Simulation summary

## amorphous Ga-Zn mixed oxide with a molar Ga-to-Zn ratio of 1:5, Zn atom (neighbours O at 1.93, 1.94, 2.09 and 2.19 Å; nearest metal Zn at 2.80 Å; 3.3 Å from the defect) at an O vacancy (charge +2; the missing O was bonded to 4 Zn; nearest metals Zn at 2.0 Å, Zn at 2.2 Å, Zn at 2.6 Å, Zn at 2.9 Å and Zn at 3.3 Å)
r2SCAN meta-GGA results
remark: not checked against measurements; a learned potential made the glass; without the cell's charged background, about 0.2 eV higher per unit of positive charge; with the core hole its sign may differ
initial-state zinc 1s core-electron binding energy minus its mean value in the film without defects: 0.68 eV
Zn 1s binding energy shift in the initial-state approximation, relative to the same atom without the defect: 0.99 eV